First-principles data

We ran r²SCAN+rVV10 with HSE06 band edges on a Cu$_3$NbS$_4$ (100) (P$\bar{4}$3m)/SrTiO$_3$ (100) (Pm$\bar{3}$m) heterostructure and found that its valence band step from SrTiO$_3$ to Cu$_3$NbS$_4$ is -0.133 eV and its conduction band step from SrTiO$_3$ to Cu$_3$NbS$_4$ is -0.891 eV.

We ran r²SCAN+rVV10 with HSE06 band edges on Cmc21 HfGeTe4(010) on I-42d CuInS2(110) and found that its valence band step from CuInS$_2$ to HfGeTe$_4$ is 0.662 eV and its conduction band step from CuInS$_2$ to HfGeTe$_4$ is 0.125 eV.

We ran r²SCAN+rVV10 with HSE06 band edges on a La$_2$Zr$_2$O$_7$ (110) (Fd$\bar{3}$m)/GaP (110) (F$\bar{4}$3m) heterostructure and found that its valence band step from GaP to La$_2$Zr$_2$O$_7$ is -2.64 eV and its conduction band step from GaP to La$_2$Zr$_2$O$_7$ is 0.695 eV.

When a MnF$_2$ (110) (P4$_2$/mnm)/SnO$_2$ (110) (P4$_2$/mnm) heterostructure is calculated with r²SCAN+rVV10 with HSE06 band edges, the valence band step from SnO$_2$ to MnF$_2$ is 0.969 eV and the conduction band step from SnO$_2$ to MnF$_2$ is 2.93 eV.

When Fm-3m ZrO2(111) on P42/mnm MgF2(100) is calculated with r²SCAN+rVV10 with HSE06 band edges, the valence band step from MgF$_2$ to ZrO$_2$ is 3.13 eV and the conduction band step from MgF$_2$ to ZrO$_2$ is -1.50 eV.

We ran r²SCAN+rVV10 with HSE06 band edges on an Al$_2$O$_3$ (01$\bar{1}$2) (R$\bar{3}$c)/SrCaSi (100) (Pnma) heterostructure, coincidence cell 2 and found that its valence band step from SrCaSi to Al$_2$O$_3$ is -4.60 eV and its conduction band step from SrCaSi to Al$_2$O$_3$ is 2.75 eV.

When Fm-3m Na2S(110) on F-43m CdTe(110) is calculated with r²SCAN+rVV10 with HSE06 band edges, the valence band step from CdTe to Na$_2$S is -1.69 eV and the conduction band step from CdTe to Na$_2$S is 0.600 eV.

We ran r²SCAN+rVV10 with HSE06 band edges on an AlGa$_3$N$_4$ (010) (Cm) [wurtzite (11-20)]/InGa$_3$N$_4$ (010) (Cm) [wurtzite (11-20)] heterostructure and found that its valence band step from InGa$_3$N$_4$ to AlGa$_3$N$_4$ is -0.487 eV and its conduction band step from InGa$_3$N$_4$ to AlGa$_3$N$_4$ is 1.06 eV.

We ran r²SCAN+rVV10 with HSE06 band edges on a CaMg$_2$Sb$_2$ (0001) (P$\bar{3}$m1)/Si$_3$Ge (110) (P$\bar{4}$m2) [diamond structure (100)] heterostructure and found that its valence band step from Si$_3$Ge to CaMg$_2$Sb$_2$ is 0.0260 eV and its conduction band step from Si$_3$Ge to CaMg$_2$Sb$_2$ is 0.375 eV.

When a CaTiO$_3$ (010) (Pnma)/SnO (001) (P4/nmm) heterostructure is calculated with r²SCAN+rVV10 with HSE06 band edges, the valence band step from SnO to CaTiO$_3$ is -2.32 eV and the conduction band step from SnO to CaTiO$_3$ is 1.36 eV.

We ran r²SCAN+rVV10 with HSE06 band edges on a Bi$_2$In$_4$S$_9$ (001) (P2$_1$/m)/Si (100) (Fd$\bar{3}$m) heterostructure, coincidence cell 4 and found that its valence band step from Si to Bi$_2$In$_4$S$_9$ is -1.31 eV and its conduction band step from Si to Bi$_2$In$_4$S$_9$ is -0.117 eV.

When R-3m Sb2Te3(0001) on P63/mmc MoS2(0001) is calculated with r²SCAN+rVV10 with HSE06 band edges, the valence band step from MoS$_2$ to Sb$_2$Te$_3$ is 0.852 eV and the conduction band step from MoS$_2$ to Sb$_2$Te$_3$ is -0.382 eV.